compound	symmetry	case	theory	surface energy of the lowest termination of the easiest face where C is richest [J/m²]
tetragonal YB2C2	No. 127	rich: C	r²SCAN	1.44